Compound, Space group, System, Theory, Remark, Result
monoclinic HfO2, P2_1/c, "substitutional Mn impurity at the Hf site (MnHf), net spin 4 μB at charge -1 and 5 μB at charge -2", r²SCAN, the host also self-traps holes; such values missed their lab check, photoluminescence linewidth at 0 K for recombination of a valence-band hole with the defect in charge state -2 0.48 eV
Ga1 N1, -, "substitutional Cu impurity at the Ga site (CuGa), net spin 2 μB at charge 0 and 1 μB at charge -1", HISS, such values missed their lab check, emission bandwidth at 0 K for electron capture by a center of charge 0 0.42 eV
monoclinic ZrO2, P2_1/c, "substitutional Ge impurity at the Zr site (GeZr), net spin 1 μB at charge -1 and 0 μB at charge -2", r²SCAN, one charge is never the lowest (negative U); the host also self-traps holes; such values missed their lab check, photoluminescence linewidth at 0 K for recombination of a valence-band hole with the defect in charge state -2 0.56 eV
diamond cubic Si, Fd-3m, "interstitial Al, net spin 1 μB at charge +2 and 0 μB at charge +1", DD-r2SCAN, such values missed their lab check, emission bandwidth at 0 K for electron capture by a center of charge +2 0.04 eV; photoluminescence linewidth at 0 K for recombination of a valence-band hole with the defect in charge state +1 0.04 eV